DFT-r2SCAN predicts that ScZr2N3 (Immm, No. 71) has a spread of SC gap Δ(k) over the FS, r2SCAN of 46 %, a ξ_0 (clean limit, r2SCAN) of 281 nm, an intrinsic London penetration depth calculated with r²SCAN of 35 nm, a λ_ep⟨(ħω)²⟩ with the r²SCAN functional of 995 meV² and a logarithmic average phonon frequency ω_log in r2SCAN of 36.7 meV.
DFT-r2SCAN gives the (11-20) facet of KYHf3CN4 (R3m, No. 160) an E_surf of 2.34 J/m^2.
DFT-r2SCAN gives NaCdSb (Pnma, No. 62) a theoretical density of 5.29 g/cm³, an energy relative to the most stable decomposition products of 7 meV/atom and a cohesive energy per atom of 2.01 eV/atom.
DFT-PBEsol gives HfTi2Nb3 (C2/m, No. 12) a mean atomic volume of 17.9 Å3/atom.
DFT-r2SCAN gives SnTaS2 (R-3m, No. 166) a theoretical density of 7.08 g/cm³, an energy relative to the most stable decomposition products of 122 meV/atom, a cohesive energy per atom of 5.11 eV/atom and a N(E_F) of 0.37 per eV per atom. Experimentally, SnTaS2 (P63/mmc) has a density of 7.31 g/cm³ (density from cell, neutron powder diffraction).
DFT-r2SCAN gives GaAlO3 (R-3, No. 148) (temperature: 300) a max. principal κ_L (300 K, BTE, r2SCAN) of 17.56 W m⁻¹ K⁻¹, a r2SCAN-BTE orientationally averaged lattice thermal conductivity at room temperature in the isotopically pure limit of 16.23 W m⁻¹ K⁻¹, a four-phonon scattering rate of heat-carrying phonons normalized to their total rate at room temperature (Boltzmann equation, r2SCAN functional) of 3.7 %, a mean free path above which phonons carry half of the heat at room temperature (Boltzmann transport, r²SCAN) of 66.8 nm, a BTE-calculated LTC along the a axis at room temperature using r2SCAN of 15.38 W m⁻¹ K⁻¹ and a lattice thermal conductivity along the b axis at room temperature (BTE, r2SCAN) of 15.38 W m⁻¹ K⁻¹.
DFT-r2SCAN predicts that the (20-1) facet of LuZr2NbO8 (C2, No. 5) has an E_surf of 1.65 J/m^2.
DFT-r2SCAN predicts that MnCoAl2 (P4/mmm, No. 123) has an enthalpy of formation of -0.41 eV/atom.
DFT-r2SCAN predicts that the (11-20) surface of SrMgZnSb2 (P3m1) has an E_surf of 0.56 J/m^2.
r²SCAN+rVV10 gives Ca2Pr3As4Br (R-3m, No. 166) (temperature: 300) (remark: without scattering by electrons) a max. principal κ_L (300 K, BTE, r2SCAN) of 3.87 W m⁻¹ K⁻¹, a r2SCAN-BTE orientationally averaged lattice thermal conductivity at room temperature in the isotopically pure limit of 3.00 W m⁻¹ K⁻¹, a BTE-calculated LTC along the a axis at room temperature using r2SCAN of 3.87 W m⁻¹ K⁻¹, a lattice thermal conductivity along the b axis at room temperature (BTE, r2SCAN) of 3.87 W m⁻¹ K⁻¹ and a lattice thermal conductivity along the c axis at room temperature (BTE, r2SCAN) of 1.20 W m⁻¹ K⁻¹.
r²SCAN+rVV10 predicts that Al7Sn2GeSiSb7 (P3m1, No. 156) has an enthalpy of formation of -0.14 eV/atom.
DFT-r2SCAN gives LiMg2AlS4 (I-4) a magnetization M of 0.00 μB/atom.
DFT-r2SCAN gives the (001) surface of BaPt2Be2 (I4/mmm) an E_surf of 0.82 J/m^2.
Boltzmann equation in PET-MAD, on a structure that the potential relaxed and DFT didn't gives yttrium orthoborate (C2/c, No. 15) (temperature: 300, grain: 20) a MLIP-BTE ⟨κ_lat⟩ at room temperature of 6.38 W m⁻¹ K⁻¹, a lattice thermal conductivity (LTC) along the highest-LTC direction, MLFF-based BTE, 300 K of 7.28 W m⁻¹ K⁻¹, a lattice thermal conductivity along the least conductive direction at room temperature (BTE, machine-learned potential) of 5.79 W m⁻¹ K⁻¹, a max-to-min anisotropy ratio of the phonon thermal conductivity at room temperature from BTE calculations with a machine-learned force field of 1.26, an average isotopically pure lattice thermal conductivity at room temperature (BTE, machine-learning potential) of 6.39 W m⁻¹ K⁻¹ and an average phonon broadening relative to mode frequency at room temperature from the BTE with a machine-learning force field of 1.72 %.
strained cells' levels (r²SCAN, without spin-orbit coupling) predicts that MgSnSb2 (I-42d) (temperature: 900, bands: hse06, carriers: electrons, doping: 19) has a conduction-band deformation potential of 4.6 eV.
r²SCAN+U predicts that the (001) facet of KMn2FeO6 (C2/m, No. 12) (remark: may be polar) has an E_surf of 0.93 J/m^2.
DFT-r2SCAN predicts that HfReSi (P-62m, No. 189) has a mean atomic volume of 15.6 Å3/atom.
DFT-r2SCAN gives Ag2AlO2 (R-3m, No. 166) a mean atomic volume of 11.7 Å3/atom.
Ziman's formula (on r²SCAN's electron-phonon coupling, with PBEsol's spin-orbit correction) predicts that TaZn2Al (P4/mmm, No. 123) (spin-orbit: if heavy) has a (1/ρ)(dρ/dT) of the phonon-limited resistivity at room temperature in r2SCAN with any SOC correction of 0.375 % per K.
DFT-r2SCAN predicts that Ga4TiO8 (C2/m, No. 12) has a mean atomic volume of 11.2 Å3/atom.
DFT-HSE06 gives Th2ZrS6 (P-62m, No. 189) a calculated band gap E_g of 0.65 eV.
Boltzmann equation in PET-MAD, on a structure that the potential relaxed and DFT didn't predicts that magnesium ditantalate (P4_2/mnm, No. 136) (temperature: 300) has a relative weight of the Wigner coherence term in κ_lat at room temperature (BTE with an ML interatomic potential) of 17.16 %, a Γ_4ph/Γ_total of heat-carrying modes (300 K, BTE, ML potential) of 11.5 %, a phonon mean free path at which the normalized cumulative κ_L reaches 0.5 (BTE with an MLFF, T = 300 K) of 7.1 nm, a lattice thermal conductivity κ_a at room temperature (Boltzmann transport, ML potential) of 3.72 W m⁻¹ K⁻¹, a phononic thermal conductivity κ_ph parallel to the crystallographic b axis at room temperature from the BTE with a machine learning potential (MLP) of 3.72 W m⁻¹ K⁻¹ and a phonon thermal conductivity along the c axis at room temperature from the BTE with an ML potential of 3.93 W m⁻¹ K⁻¹.
r²SCAN+rVV10 gives Ba11CdTe4O24 (I4_1/a, No. 88) a theoretical density of 6.54 g/cm³, an energy relative to the most stable decomposition products of -1 meV/atom and a cohesive energy per atom of 5.10 eV/atom.
PBE0 gives Ra6YAc(BO3)6 (R-3, No. 148) a calculated direct gap E_g^dir of 6.34 eV, a calculated E_g^SOC of 6.24 eV, a theoretical density of 6.64 g/cm³ and an energy relative to the most stable decomposition products of 8 meV/atom.
DFT-r2SCAN gives the (331) facet of LuPb3 (Pm-3m, No. 221) an E_surf of 0.43 J/m^2.
r²SCAN+rVV10 with independent particles and HSE06's gap, where absorption reaches 1 per μm predicts that Mg2Zn5Al2O14H14Br4Cl2F4 (P-1, No. 2) (remark: by direct transitions alone, 0.12 eV above the indirect gap) has an optical absorption edge taken at α = 1 μm⁻¹ of 3.12 eV.
DFT-HSE06 predicts that MgAlIrS4 (Imma, No. 74) has a calculated band gap E_g of 1.41 eV.
DFT-HSE06 gives thorium disulphide (P6_3/mmc, No. 194) a calculated direct gap E_g^dir of 1.92 eV.
DFT-r2SCAN gives Ti4ON3 (Pm-3m, No. 221) a transparency bandwidth above the lowest plasmon energy of 0.00 eV, a bandwidth of hyperbolic dispersion of 0.00 eV, a CIELAB chroma C*_ab of 19, a L* of 92, a color coordinate a* of -2 and a b* of 19.
DFT-r2SCAN predicts that HoMgRuH6 (F-43m, No. 216) has a logarithmic average phonon frequency ω_log in r2SCAN of 28.5 meV, an intrinsic London penetration depth calculated with r²SCAN of 116 nm, a ξ_0 (clean limit, r2SCAN) of 5 nm, a spread of SC gap Δ(k) over the FS, r2SCAN of 26 %, a λ_ep⟨(ħω)²⟩ with the r²SCAN functional of 7444 meV² and a superconducting thermodynamic critical field B_c at T = 0 K of 395 mT.
DFT-HSE06 predicts that Ba3Gd2W2O12 (Pn-3m, No. 224) (remark: the magnetic order is undecided) has a magnetization M of 0.74 μB/atom.
DFT-r2SCAN predicts that the (101) surface of YCoN (P42/mmc) has a workfunction of 3.26 eV.